Formula; System; Functional; Remark; Base-10 logarithm of the unimolecular rate constant from the adsorbed state in s⁻¹ at 250 °C
amorphous Si3N4 film surface with NH2 and NH site densities of 4.3 and 4.3 nm⁻², respectively; "reaction N-[C4H8O]* + Hf(OtBu)4 → N-Hf(OtBu)3* + [C4H8O]OtBu* (Hf(OtBu)4 = tetrakis(tert-butoxo)hafnium) at a full inhibitor layer of butanal (bound by butanal → C4H8O*; 0.9 per nm²), 1.16 nm² cell, gas at 10 Pa"; transition-state theory on HSE06-D3(BJ)//r2SCAN+rVV10; "not checked against measurements; a higher saddle may lie on the way; an unconfirmed saddle; crowded by its periodic images; its edge-sharing tetrahedra may be unusually reactive; one patch of a glass that a learned potential made; the slab has a lower form; with estimated vibrations"; -18.1
α-cristobalite SiO2(101) with a surface OCH3 density of 4.9 nm⁻²; "reaction BuSH → SBu* + H* (by S-H scission, opening one of the surface's Si-O bonds; BuSH = butanethiol), 1.63 nm² cell, gas at 10 Pa"; transition-state theory on ωB97M-V//r2SCAN+rVV10; "r2SCAN+rVV10 missed its lab check on sticking probabilities; with estimated vibrations"; -8.5
bare copper(111); "reaction Hf(MeCp)2Me(OMe) → Hf(MeCp)2(OMe)* + Me* (Hf(MeCp)2Me(OMe) = methoxo(methyl)bis(methylcyclopentadienyl)hafnium) at a full inhibitor layer of acetic acid (bound by AcOH → C2H3O2* + ½ H2; 6.7 per nm²), 1.48 nm² cell, gas at 10 Pa"; transition-state theory on rev-vdW-DF2//r2SCAN+rVV10; "not checked against measurements; a higher saddle may lie on the way; a lower path may exist; an unconfirmed saddle; its electronic state is in doubt; the inhibitors move aside, over an unknown barrier; with estimated vibrations"; -14.9
bare W(110); "reaction [C4H11O3Si]* + Mo(CO)6 → [C4H11O3Si]Mo(CO)5* + CO at a full inhibitor layer of butyltrihydroxysilane (bound by Si(nBu)(OH)3 → SiC4H11O3* + ½ H2; 5.4 per nm²), less one molecule per cell,, 1.48 nm² cell, gas at 10 Pa"; transition-state theory on optB88-vdW//r2SCAN+rVV10; "not checked against measurements; from a constrained structure, not a true saddle; the reference layer relaxed to a lower form; the top may be a constrained point on the way into the layer; with estimated vibrations"; -17.1
amorphous Al2O3 surface bearing 7.2 OH groups per nm²; "reaction [C5H7O2]* + Mo(cht)(CO)3 → [C5H7O2]Mo(cht)(CO)2* + CO (Mo(cht)(CO)3 = tricarbonyl(cycloheptatriene)molybdenum) at a full inhibitor layer of acetylacetone (enol) (bound by Hacac + OH* → C5H7O2* + H2O; 3.6 per nm²), less one molecule per cell,, 1.11 nm² cell, gas at 10 Pa"; transition-state theory on optB88-vdW//r2SCAN+rVV10; "not checked against measurements; a lower path may exist; from a constrained structure, not a true saddle; one patch of a glass that a learned potential made; the slab has a lower form; the top may be a constrained point on the way into the layer; with estimated vibrations"; -14.4
TiN(100) (clean surface); "reaction Ru(PhEt)(Et-chd) → Ru(PhEt)* + Et-chd* (Ru(PhEt)(Et-chd) = (1-ethyl-1,4-cyclohexadiene)(ethylbenzene)ruthenium) at a full inhibitor layer of aniline (bound by aniline → C6H6N* + ½ H2; 4.5 per nm²), less one molecule per cell,, 1.78 nm² cell, gas at 10 Pa"; transition-state theory on rev-vdW-DF2//r2SCAN+rVV10; "not checked against measurements; a higher saddle may lie on the way; from a constrained structure, not a true saddle; its electronic state is in doubt; with estimated vibrations"; -11.8
H-passivated Si(100)-2×1 with each dimer atom bonded to one H; reaction Si-H* + SiH3Cl → Si-SiH3* + HCl, 1.18 nm² cell, gas at 10 Pa; transition-state theory on optB88-vdW//r2SCAN+rVV10; "r2SCAN+rVV10 missed its lab check on sticking probabilities; with estimated vibrations"; -3.7
bare ruthenium(0001); "reaction Ta(NMe2)5 → Ta(NMe2)4* + NMe2* (Ta(NMe2)5 = pentakis(dimethylamido)tantalum) at a full inhibitor layer of butanethiol (bound by BuSH → C4H9S* + ½ H2; 5.7 per nm²), 1.57 nm² cell, gas at 10 Pa"; transition-state theory on optB88-vdW//r2SCAN+rVV10; "not checked against measurements; a surface atom is drawn up, over an unknown barrier; from a constrained structure, not a true saddle; the top may be a constrained point on the way into the layer; with estimated vibrations"; -53.2